Computed values

1. Cu3Co4Ni5 intermetallic in Pmm2, at 5 GPa: PBEsol net spin moment 0.77 Bohr magnetons per atom
2. rubidium magnesium manganese fluoride Rb2MgMnF6 in P4/mmm: r2SCAN (remark: not the ground state) net spin moment 0.50 Bohr magnetons per atom